tetragonal ordered Mg0.5Cd0.5GeP2 [I-4], C-on-P substitution
functional: r²SCAN, against HSE06's band edges
E_C − E_D: 2.06 eV
energy of the defect's acceptor level (E_VBM = 0): 0.12 eV
min(E_T − E_V, E_C − E_T) for the deepest defect level: 0.12 eV

hexagonal LaPdGe [P6_3/mmc]
functional: DFT (r2SCAN)
theoretical density: 7.60 g/cc
E_coh: 4.96 eV/atom
N(E_F): 0.986 per eV per atom

AgAlTeSe [Cc]
functional: r²SCAN+rVV10
bulk modulus B: 55 GPa

orthorhombic Lu7Ru2Te2 [Imm2]
functional: DFT (r2SCAN)
theoretical density: 10.24 g/cc
decomposition energy (negative if stable): -18 meV per atom
E_coh: 5.08 eV/atom
N(E_F): 0.47 per eV per atom

Nb3Ir [Pm-3n], (110) surface
functional: DFT (r2SCAN)
vacuum work function: 3.96 eV

triclinic Sr8Y3Cu8MnNb4O32 [P1]
functional: r²SCAN+U
V/N: 12.3 Å^3/atom

hexagonal HfTi2(10-11) [P6/mmm], slab: large
functional: the study of adsorption in BEEF-vdW (on RPBE's structures)
standard deviation of the oxygen adsorption energy over the BEEF-vdW ensemble: 0.28 eV

trigonal CaMnTeO6 [P312]
functional: hybrid DFT (HSE06)
largest atomic magnetic moment: 2.60 Bohr magnetons
magnetisation μ_0M: 0.00 T
energy advantage of parallel spin alignment over the best alternative arrangement: -2 meV per magnetic atom

tetragonal Mg2Ir5ZnB2(110) [P4/mbm]
functional: DFT (r2SCAN)
surface energy per unit area: 1.90 J/m2

orthorhombic V2O5 [Pnma], Ti-on-vanadium substitution
functional: r²SCAN+rVV10, against HSE06's band edges
E_C − E_D: 1.64 eV
energy of the defect's acceptor level (E_VBM = 0): 1.92 eV
min(E_T − E_V, E_C − E_T) for the deepest defect level: 1.64 eV

triclinic Li4FeW2SbO12 [P1]
functional: r²SCAN+U
V/N: 10.1 Å^3/atom

LiCd3 [P63/mmc], (10-10) surface, slab: large
functional: RPBE
remark: relaxed again to a volume 10% larger than its try's
RPBE adsorption energy of H: 0.37 eV
RPBE adsorption energy of S: -0.99 eV
RPBE adsorption energy of H relative to that of S: 1.36 eV